DFT results

amorphous SiO2 of low density, one N2 molecule, at one cell's bottleneck, centred 2.89 Å from the nearest atom of the undisturbed glass, closest contact N to O 2.94 Å | r2SCAN on r2SCAN+rVV10 geometries (remark: not checked against measurements; the glass is a bond-switching model; the top is approximate, as no saddle converged) | permeation barrier (highest point on the lowest-barrier path through the glass, relative to the free gas): 0.05 eV | migration energy Em (deepest site to the peak of the lowest-barrier path across the glass): 0.13 eV